Calculated properties

the Σ3 (110) twist grain boundary in diamond-cubic Ge by r2SCAN => minimum Ge-Ge separation 2.38 Å